Simulation summary

zinc atom replacing aluminum at the Σ3 [1-10](112) symmetric tilt grain boundary in NiAl of CsCl type, substitutional at an Al site 1.3 Å from the GB plane, one solute per 0.80 nm² by r²SCAN (remark: not checked against measurements) → impurity segregation energy with respect to a substitutional lattice site in bulk NiAl (negative if bound) -0.19 eV
α-cristobalite SiO2(101) with 4.9 single silanols per nm², Mo atom (in CH3Cl3Mo; bonded to C and 3 Cl, and to O of the surface) of the adsorbed product of the step O-MoCl4* + AlMe3 → O-MoMeCl3* + AlMe2Cl (earlier: MoCl5 binds at O-H and loses Cl as HCl), coverage 0.61 per nm² by r2SCAN on r2SCAN+rVV10 geometries (remark: the product may have lower forms) → Bader charge on Mo in the ground state 2.09 e, final-state Bader charge of Mo, including the core-hole charge 1.76 e, ground-state μ_spin(Mo) 0.85 μB, m_spin at the Mo site (core hole present) 0.79 μB, adsorbate Bader electron gain in the core-hole state (overstates charge transfer) 0.36
GaF3(01-12) at its fivefold site, reaction GaCl3* → Ga vacancy + GaCl3(g) at a top Ga atom (originally bonded to 5 F), 2.01 nm² cell by ωB97M-V//r2SCAN+rVV10 (remark: not checked against measurements; a state may be metastable) → E_des of the etch product 2.53 eV
the aqueous reaction NH2OH + SiH(SiH3)3 → Si(ONH2)(SiH3)3 + H2, undissociated molecules at 1 mol/L in pure water, no explicit solvent by ωB97M-V/SMD//B3LYP-D4 (remark: checked against only a few measurements) → Gibbs free energy change for the reaction at 25 °C -30.7 kJ/mol, electronic energy difference ΔEel (products minus reactants) -26.3 kJ/mol
cubic Mo3Al in Pm-3n, Mg_Al center by GGA-PBEsol (remark: not checked against measurements) → relative formation energy of Mg (most stable site = 0) under extreme Mo-rich conditions, at which a native defect forms at no energy cost 0.00 eV, relative formation energy of Mg (most stable site = 0) under extreme Al-rich conditions, at which a native defect forms at no energy cost 0.79 eV, formation energy relative to the most stable Mg site, at the midpoint of the chemical potential range 0.00 eV
amorphous InGaZnO4 of low density (4.75 g/cm³), In atom (bonded to 4 O and 1 H; to 5 O without the defect; 2.23 Å from the defect) at an O vacancy holding one H (charge -1; as H on metal; the missing O was bonded to 2 In and 1 Ga; nearest metals Ga at 1.8 Å, In at 2.2 Å, Zn at 2.7 Å, Ga at 3.0 Å and In at 3.2 Å) by r²SCAN (remark: not checked against measurements; a learned potential made the glass; it may ionize in a larger cell; metals trap two of the electrons, and in HSE06 such forms are almost never as stable as charge +1; without the cell's charged background, about 0.2 eV higher per unit of positive charge; with the core hole its sign may differ) → initial-state indium 1s core-electron binding energy minus its mean value in the film without defects 0.21 eV, defect-induced initial-state shift in the In 1s binding energy of the same atom 0.53 eV
reaction RhCp(CO)2* → RhCp(CO)* + CO* on Al/Rh-terminated RhAl(110) by optB88-vdW//rev-vdW-DF2 (remark: this method puts whole depositions too far uphill) → ΔrE for separately adsorbed species -0.70 eV
bare Ir(111), surface Ir atom (bonded to 9 Ir, and to B of the adsorbate; 0.1 Å above the adsorbate-free surface's top heavy atom) beside reacted BMe3 (split into C2H6B (on Ir) and CH3 (on Ir)), coverage 0.98 per nm² by RPBE ΔSCF on r2SCAN+rVV10 geometries (remark: its lab check passed, but had no case like this; other products may be lower) → Ir 4f7/2 binding energy (referenced to the Fermi level, calibrated to one measured line) 60.38 eV, Ir 4f7/2 binding energy shift relative to the substrate peak -0.43 eV